{"formula": "m-ZrO2", "case": "pair made of Ga at the Zr position and Cl at the O position, charge +1, spin 1/2, on the O site with 3 Zr at a mean 2.09 Å, about C1 symmetry, nucleus: Zr with 7 O at 2.06 to 2.37 Å, 2.11 Å from the atom with the most spin", "xc": "r²SCAN on HSE06 geometries", "remark": "this charge is never the stable one; the isotropic part is numerically unsure by about 3 MHz; the isotropic part lacks core polarization; in a test radical the isotropic part was over 25% off the all-electron value", "⁹¹Zr Fermi contact term A_iso [MHz]": 9.52}
{"formula": "ordered Hf0.5Zr0.5O2", "sg": "Pc, No. 7", "case": "pair made of F at the O position and Al at the Zr position, polar orthorhombic phase, Hf and Zr in alternate (001) planes, charge -1, spin 1/2, on the O site with 1 Hf and 2 Zr at a mean 2.11 Å, about C1 symmetry, nucleus: Zr with 6 O at 2.08 to 2.44 Å and 1 F at 2.47 Å, with the most spin", "xc": "DFT-HSE06", "remark": "hardly checked against measurements for such a metal; much of the isotropic part may be the PAW potential's error; the isotropic part is numerically unsure by about 3 MHz; the orbital term is left out, and may be large; the isotropic part lacks core polarization", "⁹¹Zr Fermi contact term A_iso [MHz]": 61.2}